Computed values

| compound | symmetry | case | method | remark | result |
|---|---|---|---|---|---|
| YMoSe₃ | P3m1, #156 | (0001)-plane biaxial strain: +3.6% | PBE | - | magnetic moment 0.39 μB/atom |
| Sc₃GaAl₄N₈ | R3̄m, #166 | - | PET-MAD-S 1.6+D3(BJ) (machine-learned potential) | - | E_form -1.63 eV atom⁻¹ |
| CaPtZnGa | R3m, #160 | fixed SrPtZnGa cell | PBEsol | - | mean nearest-neighbour (NN) spacing 2.692 Å; mean bond length between the Ca site and its 11 nearest neighbours 3.321 Å |
| BiSb3S6 | - | sheet | PBE | doubtful: the cells may differ in a second way, such as a distortion that only some of them made, so their differences needn't come from the stated change | ionization potential 5.43 eV |
| Mg₄HfTiO₈ | P222₁, #17 | - | PBEsol | doubtful | electron band mass 4.57 m_e |
| Pb₂ZrSnO₆ | P4/mmm, #123 | P = 16 GPa | PBEsol | doubtful | electron band mass 0.26 m_e |
| GaAlN₂ | P3m1, #156 | - | r²SCAN | - | unit-cell parameter a 3.145 Å; cell length c 5.096 Å; calculated density 4.744 g/cm³; mean nearest-neighbour (NN) spacing 1.905 Å |
| B2 CoAl | - | (110)-plane biaxial strain: +1% | AM05 | - | softest optical mode frequency at q = 0 (negative if unstable) 326.3 cm^-1 |
| MoReSn₂S₈ | Pmm2, #25 | uniaxial strain ε = +1% along [001] | rev-vdW-DF2 | - | DOS within ~0.4 eV of E_F 0.348 states/eV per atom; strain energy E_s 0.718 meV/atom; σ_uniaxial (tensile > 0) 1.118 GPa |
| Zr3N2O3 | Cmc21 | -2.25% biaxial strain in the (001) plane | r²SCAN | - | theoretical E_g^dir 3.352 eV |
| MgP₂SnS₆ | - | two-dimensional (2D) nanosheet, biaxially strained in plane by -0.8% | r²SCAN | - | theoretical E_g^dir 2.656 eV |
| W₂SeTe₃ | P3m1, #156 | - | HSE06 | - | theoretical E_gap 1.04 eV |